Simulation summary

1. Co2Fe3Ni in No. 123, Pt_{Ni}, x_Pt = 25%: DFT-PBE unit cell dimension a 2.726 angstrom, c-axis lattice parameter 9.476 angstrom, avg. dopant–NN distance (8 neighbors) 2.602 angstrom, relative change in mean atomic volume 1.521 %
2. InMo3Te3 in No. 176: PET-OMAD-S (machine-learned potential) C44 25.19 GPa, Poisson's ratio (Voigt–Reuss–Hill average) 0.240, longitudinal acoustic velocity (polycrystalline average) 2.998 km s⁻¹, polycrystalline transverse sound velocity 1.753 km s⁻¹, ΘD (elastic) 198.7 K
3. monoclinic LaO4Ta, (001) surface plane, 7.6 Å thin film: revPBE conduction band minimum below the vacuum level 1.4 eV
4. BN, nanosheet, with +1.6% equibiaxial strain applied in the sheet plane: DFT-PBEsol unit cell dimension a 2.544 angstrom, vertical distance between the top and bottom atoms 0.000 angstrom